In the lab, unstrained SiC (cubic, F-43m) shows a smallest direct gap of 6.0 eV (300 K). At the DD-r2SCANH level, 33R-SiC (R3m) (+1% biaxial strain in the (11-20) plane, other dimensions held) shows a theoretical E_g^dir of 4.362 eV.

At the HSE06 level, SnSrSSe (No. 123) shows a V/N of 28 Å³ per atom.

At the OFR2 level, CrBa2SbSO5 (No. 107) shows a magnetization M of 0.3 μ_B/atom.

At the r2SCAN+rVV10 level, AlYSi2O7 (No. 5) shows a theoretical band gap E_g of 5.6 eV.